Task: estimate the detailed balance with unit sticking on rev-vdW-DF2 result for Al(N(CH3)2)2(CH3O) adsorbed on Al-terminated D023-ZrAl3(110) (remark: this method missed its lab check on binding energies).
Answer: log10 of the desorption rate constant in s⁻¹ at 200 °C -14.4, log10 of the desorption rate constant in s⁻¹ at 300 °C -8.2 and log10 of the desorption rate constant in s⁻¹ at 400 °C -3.8

Q: What does detailed balance with unit sticking on rev-vdW-DF2 give for Ti(CH3CH(CH3)O)4 adsorbed on Si-terminated C54-TiSi2(111) (remark: this method missed its lab check on binding energies)?
A: The log10 of the desorption rate constant in s⁻¹ at 200 °C is 1.3, the log10 of the desorption rate constant in s⁻¹ at 300 °C is 4.7 and the log10 of the desorption rate constant in s⁻¹ at 400 °C is 7.0.